First-principles data

According to DFT-LDA, the (1 1 0) cubic LiNbOsSn surface in F-43m, cubic (13.4 Å thin film) has a work function of 4.16 eV.

At the DFT-LDA level, a 2D form of Nb₂CSSe (remark: doubtful) shows a work function of 5.27 eV.

At the r2SCAN+D3(BJ) level, the (1 1 0) monoclinic Y₆AsN₂S₂ surface in C2/m, monoclinic (10.6 Å thin film) shows a work function of 2.78 eV.

At the r2SCAN meta-GGA level, the (100) surface of V3Cu in Cmmm (9.2 Å film) shows a work function of 3.80 eV.

At the DFT (PBEsol) level, the (1 0 0) ThCr2Si2-type SrCo₂Si₂ surface in I4/mmm, tetragonal (7.8 Å thin film) shows a work function of 3.95 eV.

According to DFT (PBEsol), the (1 0 0) monoclinic Fe₃Pt₂Ni surface in C2/m, monoclinic (6.4 Å thin film) has a work function of 5.14 eV.

According to DFT (PBEsol), the (11-20) rhombohedral FeCo₂Ni₄ surface in R3m, rhombohedral (3.7 Å thin film) has a work function of 4.56 eV.

At the r2SCAN meta-GGA level, the (10-11) hexagonal Yb₅Si₃ surface in P6₃/mcm, hexagonal (9.5 Å thin film) shows a work function of 2.77 eV.